Calculated properties

When AlN (P63mc) (wurtzite structure, in tension along [2-1-10], other stresses relaxed) is calculated with r2SCAN meta-GGA, the transverse strain (perpendicular to the load and to [0001], at 1% tensile strain) is -0.3 %, the transverse strain (perpendicular to the load and to [0001], at 2.5% tensile strain) is -0.7 %, the transverse strain (perpendicular to the load and to [0001], at 5% tensile strain) is -1.5 %, the transverse strain (perpendicular to the load and to [0001], at 7.5% tensile strain) is -2.4 %, the transverse strain (perpendicular to the load and to [0001], at 10% tensile strain) is -3.2 % and the transverse strain (perpendicular to the load and to [0001], at 12.5% tensile strain) is -4.2 %.
When Al (Fm-3m) (under a constant hydrostatic pressure of 8 GPa, in tension along [111], other stresses relaxed, stress and strain counted from the hydrostatic state) is calculated with r2SCAN meta-GGA, the transverse strain (perpendicular to the load and to [1-10], at 15% tensile strain) is -2.6 % and the transverse strain (perpendicular to the load and to [1-10], at 17.5% tensile strain) is -2.8 %.
We ran r2SCAN meta-GGA on MoSi2 (I4/mmm) (C11b structure, in compression along [110], other stresses relaxed) (remark: past the first instability in r2SCAN) and found that its transverse strain (perpendicular to the load and to [001], at 16% compressive strain) is 2.5 %, its transverse strain (perpendicular to the load and to [001], at 18% compressive strain) is 3.4 %, its transverse strain (perpendicular to the load and to [001], at 19% compressive strain) is 4.1 % and its transverse strain (perpendicular to the load and to [001], at 20% compressive strain) is 5.0 %.
We ran r2SCAN meta-GGA on an ordered alloy with Al on 1 of 8 Ga sites in GaAs (F-43m) (neutral Ga7AlAs8 cell of symmetry F-43m, in tension along [111], other stresses relaxed) and found that its transverse strain (along [1-10], at 1% tensile strain) is -0.2 %, its transverse strain (along [1-10], at 2.5% tensile strain) is -0.4 %, its transverse strain (along [1-10], at 5% tensile strain) is -0.8 %, its transverse strain (along [1-10], at 7.5% tensile strain) is -1.0 %, its transverse strain (along [1-10], at 10% tensile strain) is -1.2 % and its transverse strain (along [1-10], at 12.5% tensile strain) is -1.4 %.
When NiAl (Pm-3m) (in tension along [211], other stresses relaxed) is calculated with r2SCAN meta-GGA, the transverse strain (perpendicular to the load and to [01-1], at 15% tensile strain) is -1.2 %, the transverse strain (perpendicular to the load and to [01-1], at 17.5% tensile strain) is -1.2 %, the transverse strain (perpendicular to the load and to [01-1], at 18.1% tensile strain) is -1.2 %, the transverse strain (perpendicular to the load and to [01-1], at 18.8% tensile strain) is -1.3 %, the transverse strain (perpendicular to the load and to [01-1], at 20% tensile strain) is -1.2 % and the transverse strain (perpendicular to the load and to [01-1], at 21.3% tensile strain) is -1.1 %.
When an ordered alloy with Al on 1 of 16 Si sites in Si (Fd-3m) (neutral Si15Al cell of symmetry F-43m, in tension along [111], other stresses relaxed) is calculated with r2SCAN meta-GGA, the transverse strain (along [1-10], at 1% tensile strain) is -0.3 %, the transverse strain (along [1-10], at 2.5% tensile strain) is -0.6 %, the transverse strain (along [1-10], at 5% tensile strain) is -1.2 %, the transverse strain (along [1-10], at 7.5% tensile strain) is -1.5 %, the transverse strain (along [1-10], at 10% tensile strain) is -1.8 % and the transverse strain (along [1-10], at 12.5% tensile strain) is -2.0 %.
We ran r2SCAN meta-GGA on Ir (Fm-3m) (in tension along [210], other stresses relaxed) and found that its transverse strain (along [001], at 1% tensile strain) is -0.3 %, its transverse strain (along [001], at 2.5% tensile strain) is -0.8 %, its transverse strain (along [001], at 5% tensile strain) is -1.6 % and its transverse strain (along [001], at 7.5% tensile strain) is -2.4 %.
When WSi2 (I4/mmm) (C11b structure, in compression along [001], other stresses relaxed) is calculated with r2SCAN meta-GGA, the transverse strain (along [100], at 12% compressive strain) is 2.5 %, the transverse strain (along [100], at 14% compressive strain) is 3.3 % and the transverse strain (along [100], at 16% compressive strain) is 4.5 %.
We ran r2SCAN meta-GGA on CoSi2 (Fm-3m) (fluorite-type structure, under a constant hydrostatic pressure of 4 GPa, in tension along [111], other stresses relaxed, stress and strain counted from the hydrostatic state) (remark: the structure may change to another form before the highest stress) and found that its transverse strain (along [1-10], at 22.5% tensile strain) is -5.3 %.